According to HSE06 + spin-orbit coupling, electrons in hexagonal GaTe (P63/mmc) has a Seebeck coefficient at 300 K (doping 1e+18 per cm³) of -426 μV/K, a Seebeck coefficient at 300 K (doping 1e+19 per cm³) of -234 μV/K and a Seebeck coefficient at 300 K (doping 1e+20 per cm³) of -83 μV/K.
At the HSE06 + spin-orbit coupling level, electrons in Zr3TiS8 (R-3m) shows a Seebeck coefficient at 300 K (doping 1e+18 per cm³) of -455 μV/K, a Seebeck coefficient at 300 K (doping 1e+19 per cm³) of -266 μV/K, a Seebeck coefficient at 300 K (doping 1e+20 per cm³) of -138 μV/K and a Seebeck coefficient at 300 K (doping 1e+21 per cm³) of -57 μV/K.
According to HSE06 + spin-orbit coupling, holes in kesterite-type copper zinc silicon selenide has a Seebeck coefficient at 300 K (doping 1e+18 per cm³) of 520 μV/K, a Seebeck coefficient at 300 K (doping 1e+19 per cm³) of 328 μV/K, a Seebeck coefficient at 300 K (doping 1e+20 per cm³) of 164 μV/K and a Seebeck coefficient at 300 K (doping 1e+21 per cm³) of 63 μV/K.
At the r2SCAN + spin-orbit coupling level, holes in Ba2ZnBi2 (Ibam, No. 72) (remark: The undoped crystal's own electrons and holes change the coefficient by 10 μV/K or more up to 10²⁰ per cm³ at 300 K, up to 10²⁰ at 600 K and up to 10²⁰ at 900 K, and the second set's often at heavier doping and lower temperature too. Those values hang on the overlap, and on giving electrons and holes the same relaxation time. r2SCAN can close a real gap. HSE06 gives these bands no gap) shows a Seebeck coefficient at 300 K (doping 1e+18 per cm³) of 13 μV/K, a Seebeck coefficient at 300 K (doping 1e+19 per cm³) of 17 μV/K, a Seebeck coefficient at 300 K (doping 1e+20 per cm³) of 46 μV/K and a Seebeck coefficient at 300 K (doping 1e+21 per cm³) of 20 μV/K.
According to HSE06 + spin-orbit coupling, holes in BaSrMg2F8 (I-4, No. 82) (remark: The holes are so heavy that they may hop rather than move in bands, which the calculation assumes) has a Seebeck coefficient at 300 K (doping 1e+18 per cm³) of 765 μV/K, a Seebeck coefficient at 300 K (doping 1e+19 per cm³) of 567 μV/K, a Seebeck coefficient at 300 K (doping 1e+20 per cm³) of 370 μV/K and a Seebeck coefficient at 300 K (doping 1e+21 per cm³) of 184 μV/K.
At the r2SCAN + spin-orbit coupling level, electrons in Hg2SeS (I-42d, No. 122) (remark: The undoped crystal's own electrons and holes change the coefficient by 10 μV/K or more up to 10¹⁸ per cm³ at 300 K, up to 10¹⁹ at 600 K and up to 10¹⁹ at 900 K, and the second set's often at heavier doping and lower temperature too. Those values hang on the gap, and on giving electrons and holes the same relaxation time. r2SCAN can close a real gap. HSE06 gives these bands a gap of 0.01 eV) shows a Seebeck coefficient at 300 K (doping 1e+18 per cm³) of -61 μV/K and a Seebeck coefficient at 300 K (doping 1e+19 per cm³) of -57 μV/K.
At the r2SCAN + spin-orbit coupling level, electrons in costibite (cobalt antimony sulfide) (remark: The undoped crystal's own electrons and holes change the coefficient by 10 μV/K or more up to 10²⁰ per cm³ at 300 K, up to 10²⁰ at 600 K and up to 10²¹ at 900 K, and the second set's often at heavier doping and lower temperature too. Those values, of which some even have their sign reversed, hang on the overlap, and on giving electrons and holes the same relaxation time. r2SCAN can close a real gap. HSE06 gives these bands a gap of 0.58 eV) shows a Seebeck coefficient at 300 K (doping 1e+18 per cm³) of 20 μV/K, a Seebeck coefficient at 300 K (doping 1e+19 per cm³) of 7 μV/K, a Seebeck coefficient at 300 K (doping 1e+20 per cm³) of -86 μV/K and a Seebeck coefficient at 300 K (doping 1e+21 per cm³) of -55 μV/K.
At the HSE06 + spin-orbit coupling level, electrons in Cu2CdGeTe2Se2 (C2, No. 5) shows a Seebeck coefficient at 300 K (doping 1e+18 per cm³) of -212 μV/K, a Seebeck coefficient at 300 K (doping 1e+19 per cm³) of -100 μV/K and a Seebeck coefficient at 300 K (doping 1e+20 per cm³) of -59 μV/K.
According to r2SCAN + spin-orbit coupling, holes in α-PbO2-type magnesium fluoride (remark: The holes are so heavy that they may hop rather than move in bands, which the calculation assumes) has a Seebeck coefficient at 300 K (doping 1e+18 per cm³) of 823 μV/K, a Seebeck coefficient at 300 K (doping 1e+19 per cm³) of 625 μV/K, a Seebeck coefficient at 300 K (doping 1e+20 per cm³) of 429 μV/K and a Seebeck coefficient at 300 K (doping 1e+21 per cm³) of 246 μV/K.
At the r2SCAN + spin-orbit coupling level, electrons in Mg6ZrO8 (Fm-3m, No. 225) shows a Seebeck coefficient at 300 K (doping 1e+18 per cm³) of -369 μV/K, a Seebeck coefficient at 300 K (doping 1e+19 per cm³) of -182 μV/K, a Seebeck coefficient at 300 K (doping 1e+20 per cm³) of -50 μV/K and a Seebeck coefficient at 300 K (doping 1e+21 per cm³) of -72 μV/K.
According to HSE06 + spin-orbit coupling, electrons in sylvanite AgAuTe4 has a Seebeck coefficient at 300 K (doping 1e+18 per cm³) of -69 μV/K, a Seebeck coefficient at 300 K (doping 1e+19 per cm³) of -143 μV/K, a Seebeck coefficient at 300 K (doping 1e+20 per cm³) of -69 μV/K and a Seebeck coefficient at 300 K (doping 1e+21 per cm³) of -37 μV/K.
According to r2SCAN + spin-orbit coupling, electrons in In3GaO6 (R-3, No. 148) has a Seebeck coefficient at 300 K (doping 1e+18 per cm³) of -296 μV/K, a Seebeck coefficient at 300 K (doping 1e+19 per cm³) of -123 μV/K and a Seebeck coefficient at 300 K (doping 1e+20 per cm³) of -32 μV/K.
According to r2SCAN + spin-orbit coupling, holes in strontium lithium nitridoaluminate (P-1, No. 2) has a Seebeck coefficient at 300 K (doping 1e+18 per cm³) of 578 μV/K, a Seebeck coefficient at 300 K (doping 1e+19 per cm³) of 380 μV/K, a Seebeck coefficient at 300 K (doping 1e+20 per cm³) of 191 μV/K and a Seebeck coefficient at 300 K (doping 1e+21 per cm³) of 44 μV/K.
At the r2SCAN + spin-orbit coupling level, holes in BC8 silicon (remark: The undoped crystal's own electrons and holes change the coefficient by 10 μV/K or more up to 10²⁰ per cm³ at 300 K, up to 10²⁰ at 600 K and up to 10²⁰ at 900 K, and the second set's often at heavier doping and lower temperature too. Those values, of which some even have their sign reversed, hang on the overlap, and on giving electrons and holes the same relaxation time. r2SCAN can close a real gap. HSE06 gives these bands no gap) shows a Seebeck coefficient at 300 K (doping 1e+18 per cm³) of -20 μV/K, a Seebeck coefficient at 300 K (doping 1e+19 per cm³) of -16 μV/K, a Seebeck coefficient at 300 K (doping 1e+20 per cm³) of 50 μV/K and a Seebeck coefficient at 300 K (doping 1e+21 per cm³) of 29 μV/K.
At the HSE06 + spin-orbit coupling level, electrons in CaNb2O3(PO4)2 (C2/c) shows a Seebeck coefficient at 300 K (doping 1e+18 per cm³) of -670 μV/K, a Seebeck coefficient at 300 K (doping 1e+19 per cm³) of -472 μV/K, a Seebeck coefficient at 300 K (doping 1e+20 per cm³) of -275 μV/K and a Seebeck coefficient at 300 K (doping 1e+21 per cm³) of -90 μV/K.
At the r2SCAN + spin-orbit coupling level, electrons in actinium tribromide (P63/m, No. 176) shows a Seebeck coefficient at 300 K (doping 1e+18 per cm³) of -459 μV/K, a Seebeck coefficient at 300 K (doping 1e+19 per cm³) of -264 μV/K, a Seebeck coefficient at 300 K (doping 1e+20 per cm³) of -100 μV/K and a Seebeck coefficient at 300 K (doping 1e+21 per cm³) of -21 μV/K.
At the HSE06 + spin-orbit coupling level, holes in Ba6Mg7H26 (Immm, No. 71) shows a Seebeck coefficient at 300 K (doping 1e+18 per cm³) of 627 μV/K, a Seebeck coefficient at 300 K (doping 1e+19 per cm³) of 429 μV/K, a Seebeck coefficient at 300 K (doping 1e+20 per cm³) of 232 μV/K and a Seebeck coefficient at 300 K (doping 1e+21 per cm³) of 38 μV/K.
According to r2SCAN + spin-orbit coupling, holes in Cu3ScS3 (R-3, No. 148) (remark: The undoped crystal's own electrons and holes change the coefficient by 10 μV/K or more up to 10¹⁸ per cm³ at 900 K, and the second set's often at heavier doping and lower temperature too. Those values hang on the gap, and on giving electrons and holes the same relaxation time. r2SCAN usually makes a gap too narrow. HSE06 gives these bands a gap of 1.95 eV) has a Seebeck coefficient at 300 K (doping 1e+18 per cm³) of 536 μV/K, a Seebeck coefficient at 300 K (doping 1e+19 per cm³) of 341 μV/K, a Seebeck coefficient at 300 K (doping 1e+20 per cm³) of 171 μV/K and a Seebeck coefficient at 300 K (doping 1e+21 per cm³) of 72 μV/K.
At the HSE06 + spin-orbit coupling level, holes in CaBiCuS3 (P21/m, No. 11) shows a Seebeck coefficient at 300 K (doping 1e+18 per cm³) of 646 μV/K, a Seebeck coefficient at 300 K (doping 1e+19 per cm³) of 447 μV/K, a Seebeck coefficient at 300 K (doping 1e+20 per cm³) of 246 μV/K and a Seebeck coefficient at 300 K (doping 1e+21 per cm³) of 23 μV/K.
According to HSE06 + spin-orbit coupling, holes in Ba6TeSe3S2 (C2/m, No. 12) has a Seebeck coefficient at 300 K (doping 1e+18 per cm³) of 464 μV/K, a Seebeck coefficient at 300 K (doping 1e+19 per cm³) of 270 μV/K, a Seebeck coefficient at 300 K (doping 1e+20 per cm³) of 97 μV/K and a Seebeck coefficient at 300 K (doping 1e+21 per cm³) of 31 μV/K.
At the HSE06 level, holes in cubic perovskite NdAlO3 (Pm-3m) shows a Seebeck coefficient at 300 K (doping 1e+18 per cm³) of 633 μV/K, a Seebeck coefficient at 300 K (doping 1e+19 per cm³) of 435 μV/K, a Seebeck coefficient at 300 K (doping 1e+20 per cm³) of 243 μV/K and a Seebeck coefficient at 300 K (doping 1e+21 per cm³) of 89 μV/K.
At the HSE06 + spin-orbit coupling level, holes in perovskite mercury titanate (R-3c, No. 167) shows a Seebeck coefficient at 300 K (doping 1e+18 per cm³) of 632 μV/K, a Seebeck coefficient at 300 K (doping 1e+19 per cm³) of 435 μV/K, a Seebeck coefficient at 300 K (doping 1e+20 per cm³) of 242 μV/K and a Seebeck coefficient at 300 K (doping 1e+21 per cm³) of 97 μV/K.
At the HSE06 + spin-orbit coupling level, electrons in chalcopyrite AGS (I-42d, No. 122) shows a Seebeck coefficient at 300 K (doping 1e+18 per cm³) of -284 μV/K, a Seebeck coefficient at 300 K (doping 1e+19 per cm³) of -114 μV/K and a Seebeck coefficient at 300 K (doping 1e+20 per cm³) of -30 μV/K.
According to HSE06 + spin-orbit coupling, holes in Cd2Ge2As3P (C2, No. 5) has a Seebeck coefficient at 300 K (doping 1e+18 per cm³) of 336 μV/K, a Seebeck coefficient at 300 K (doping 1e+19 per cm³) of 176 μV/K, a Seebeck coefficient at 300 K (doping 1e+20 per cm³) of 91 μV/K and a Seebeck coefficient at 300 K (doping 1e+21 per cm³) of 39 μV/K.